Calculations on an In atom (bonded to 5 O; 3.31 Å from the defect) at an O vacancy (charge 0; the missing O was bonded to 1 In, 1 Ga and 2 Zn; nearest metals Ga at 1.7 Å, Zn at 1.8 Å, Zn at 2.3 Å, In at 2.4 Å and Zn at 3.2 Å) in InGaZnO₄ (amorphous) with DFT-r2SCAN (remark: such values missed their lab check, which had only other elements; a learned potential made the glass) yield a ¹¹⁵In quadrupolar coupling constant C_Q of 282 MHz and a quadrupolar asymmetry parameter η_Q of 0.51.